First-principles data

formula	symmetry	method	remark	magnetic moment per atom [μB/atom]
CsGdCdSe3	Cmcm	BLYP	in its own antiferromagnetic order	0.0